compound; case; functional; remark; transition level above valence band of Si0.25Ge0.75 (0/-1) [eV]
Ge dangling-bond centre with two Ge and one Si neighbours near the interface of SiO₂ and relaxed Si₀.₂₅Ge₀.₇₅(001); in the Si₀.₂₅Ge₀.₇₅, 0.5 Å away from interface 2; HSE06; "one site in one model; this method failed its lab check on Si and SiC"; 0.01